First-principles data

At the r2SCAN+rVV10 level, C$_{8}$H$_{5}$CuN$_{7}$O$_{2}$ (P$\bar{1}$) shows a 2p orbital population per N atom (occupied states) of 3.0, a DOS-weighted average of E − E$_{VBM}$ over occupied N 2p states of -5.01 eV, a 1s orbital population per H atom (occupied states) of 0.7 and a DOS-weighted average of E − E$_{VBM}$ over occupied H 1s states of -6.65 eV.
At the r2SCAN+rVV10 level, C$_{11}$H$_{10}$CdN$_{2}$O$_{5}$ (P$\bar{1}$) shows a 2p orbital population per C atom (occupied states) of 2.6, a DOS-weighted average of E − E$_{VBM}$ over occupied C 2p states of -4.86 eV, a 2p orbital population per O atom (occupied states) of 4.8 and a DOS-weighted average of E − E$_{VBM}$ over occupied O 2p states of -3.40 eV.
At the DFT-r2SCAN level, BeOsSi (I4mm) shows a NN Os–Be separation of 2.45 Å and a NN Be–Si separation of 2.46 Å.
At the DFT-r2SCAN level, Cd$_{2}$HgO$_{3}$ (Imm2) shows a 5d orbital population per Hg atom (occupied states) of 9.9, an occupied Hg 5d band centre relative to E$_{F}$ of -5.16 eV, a 4d orbital population per Cd atom (occupied states) of 9.9, an occupied Cd 4d band centre relative to E$_{F}$ of -6.71 eV, a 2p orbital population per O atom (occupied states) of 5.3 and an occupied O 2p band centre relative to E$_{F}$ of -2.27 eV.
At the r2SCAN+U+rVV10 level, Br$_{8}$Cd$_{2}$CsMn (P$\bar{1}$) shows an electron density-of-states effective mass of 4.6 m0, an effective DOS N$_{c}$ (T = 300 K) of 2.5e+20 per cm³, a spacing of the two lowest conduction bands in the spin channel of the CBM of 2.84 eV, an effective mass (holes) of 2.6 m0, a density of states effective mass of holes of 4.0 m0 and an effective density of states in the valence band at 300 K of 2e+20 per cm³.
According to r2SCAN+rVV10, C13H17BCl2N2 (Cc) has an effective mass of electrons of 6.90 m0.
At the DFT-r2SCAN level, IrRh$_{3}$Sb$_{4}$Sr$_{2}$ (P$\bar{4}$m2) shows a g(E$_{F}$) of 0.46 per eV per atom.
At the r2SCAN+rVV10 level, CuFrS (Cmcm) shows an effective mass of electrons of 0.39 m0.
According to DFT-r2SCAN, B$_{4}$CeRe (Pbam) has a real dielectric function ε$_{1}$(633 nm) of 8.8 and an ε″(633 nm) of 16.
According to DFT-r2SCAN, B$_{3}$GeNi$_{10}$ (Fm$\bar{3}$m) has a real dielectric function ε$_{1}$(633 nm) of -2.0 and an ε″(633 nm) of 22.
According to r2SCAN+rVV10, CaPdSr (P2$_{1}$/m) has a volume per atom of 34 Å³ per atom.
According to DFT-HSE06, As$_{2}$CrMn (P$\bar{3}$m1) has a calculated bandgap energy of 0.0 eV.